Mg2TeSe in I-42d by r²SCAN+rVV10 → rms displacement along one axis at 0 K (Mg) 0.062 Å, rms displacement along one axis at 0 K (Te) 0.044 Å, rms displacement along one axis at 0 K (Se) 0.047 Å
chalcopyrite GaInP2 by r2SCAN → rms displacement along one axis at 0 K (In) 0.040 Å, rms displacement along one axis at 0 K (Ga) 0.043 Å, rms displacement along one axis at 0 K (P) 0.048 Å
Au2SeS in Cm by r²SCAN+rVV10 → rms displacement along one axis at 0 K (Au) 0.038 Å, rms displacement along one axis at 0 K (Se) 0.042 Å, rms displacement along one axis at 0 K (S) 0.050 Å
Ba2Cu7(AsO4)6 in P-1 by r2SCAN → rms displacement along one axis at 0 K (Ba) 0.038 Å, rms displacement along one axis at 0 K (Cu) 0.044 Å, rms displacement along one axis at 0 K (As) 0.036 Å, rms displacement along one axis at 0 K (O) 0.059 Å
MoPt2-type Pt2V by r2SCAN → rms displacement along one axis at 0 K (V) 0.041 Å, rms displacement along one axis at 0 K (Pt) 0.028 Å
BeZn3Se4 in P-43m by r2SCAN → rms displacement along one axis at 0 K (Zn) 0.047 Å, rms displacement along one axis at 0 K (Be) 0.071 Å, rms displacement along one axis at 0 K (Se) 0.041 Å
DyBa2SbO6 in Fm-3m by r2SCAN → rms displacement along one axis at 0 K (Ba) 0.037 Å, rms displacement along one axis at 0 K (Dy) 0.028 Å, rms displacement along one axis at 0 K (Sb) 0.027 Å, rms displacement along one axis at 0 K (O) 0.063 Å
BiMg2BaSb in P3m1 by r²SCAN+rVV10 → rms displacement along one axis at 0 K (Ba) 0.041 Å, rms displacement along one axis at 0 K (Mg) 0.062 Å, rms displacement along one axis at 0 K (Bi) 0.036 Å, rms displacement along one axis at 0 K (Sb) 0.040 Å
CaIn2 in P63/mmc by r2SCAN → rms displacement along one axis at 0 K (Ca) 0.055 Å, rms displacement along one axis at 0 K (In) 0.041 Å
GaNiAgF6 in P-31c by r²SCAN+U → rms displacement along one axis at 0 K (Ag) 0.047 Å, rms displacement along one axis at 0 K (Ni) 0.044 Å, rms displacement along one axis at 0 K (Ga) 0.041 Å, rms displacement along one axis at 0 K (F) 0.065 Å
Co3Cs2S4 in Ibam by r2SCAN → rms displacement along one axis at 0 K (Cs) 0.047 Å, rms displacement along one axis at 0 K (Co) 0.048 Å, rms displacement along one axis at 0 K (S) 0.054 Å
Y2MnCrO6 in P21/c by r²SCAN+U → rms displacement along one axis at 0 K (Y) 0.035 Å, rms displacement along one axis at 0 K (Mn) 0.036 Å, rms displacement along one axis at 0 K (Cr) 0.035 Å, rms displacement along one axis at 0 K (O) 0.054 Å
Nd3WO9B in P63 by r2SCAN → rms displacement along one axis at 0 K (Nd) 0.032 Å, rms displacement along one axis at 0 K (W) 0.027 Å, rms displacement along one axis at 0 K (B) 0.052 Å, rms displacement along one axis at 0 K (O) 0.057 Å
SrGaSbO5 in C2/c by r2SCAN → rms displacement along one axis at 0 K (Sr) 0.043 Å, rms displacement along one axis at 0 K (Ga) 0.036 Å, rms displacement along one axis at 0 K (Sb) 0.029 Å, rms displacement along one axis at 0 K (O) 0.056 Å
Cr2AgTe4 in Fd-3m by r²SCAN+rVV10 → rms displacement along one axis at 0 K (Ag) 0.044 Å, rms displacement along one axis at 0 K (Cr) 0.045 Å, rms displacement along one axis at 0 K (Te) 0.039 Å
BaBiO5As in P-1 by r2SCAN → rms displacement along one axis at 0 K (Ba) 0.039 Å, rms displacement along one axis at 0 K (Bi) 0.033 Å, rms displacement along one axis at 0 K (As) 0.038 Å, rms displacement along one axis at 0 K (O) 0.064 Å
Sm3Cu3Sb4 in I-43d by r2SCAN → rms displacement along one axis at 0 K (Sm) 0.036 Å, rms displacement along one axis at 0 K (Cu) 0.045 Å, rms displacement along one axis at 0 K (Sb) 0.035 Å
CdMgS2 in Pna21 by r2SCAN → rms displacement along one axis at 0 K (Mg) 0.060 Å, rms displacement along one axis at 0 K (Cd) 0.046 Å, rms displacement along one axis at 0 K (S) 0.054 Å
PrRbS2 in R-3m by r²SCAN+rVV10 → rms displacement along one axis at 0 K (Rb) 0.051 Å, rms displacement along one axis at 0 K (Pr) 0.037 Å, rms displacement along one axis at 0 K (S) 0.053 Å
elpasolite CrKCs2F6 by r²SCAN+U → rms displacement along one axis at 0 K (Cs) 0.046 Å, rms displacement along one axis at 0 K (K) 0.055 Å, rms displacement along one axis at 0 K (Cr) 0.041 Å, rms displacement along one axis at 0 K (F) 0.071 Å
ZrP2S6 in P42/m by r2SCAN → rms displacement along one axis at 0 K (Zr) 0.041 Å, rms displacement along one axis at 0 K (P) 0.048 Å, rms displacement along one axis at 0 K (S) 0.058 Å
Co2Na5S4Br in I4mm by r2SCAN → rms displacement along one axis at 0 K (Na) 0.073 Å, rms displacement along one axis at 0 K (Co) 0.047 Å, rms displacement along one axis at 0 K (S) 0.055 Å, rms displacement along one axis at 0 K (Br) 0.057 Å
fairfieldite (Ca2Mn(PO4)2·2H2O) by r²SCAN+U → rms displacement along one axis at 0 K (Ca) 0.049 Å, rms displacement along one axis at 0 K (Mn) 0.046 Å, rms displacement along one axis at 0 K (H) 0.127 Å, rms displacement along one axis at 0 K (P) 0.041 Å, rms displacement along one axis at 0 K (O) 0.059 Å
BaTeF in C2/m by r²SCAN+rVV10 → rms displacement along one axis at 0 K (Ba) 0.040 Å, rms displacement along one axis at 0 K (Te) 0.043 Å, rms displacement along one axis at 0 K (F) 0.069 Å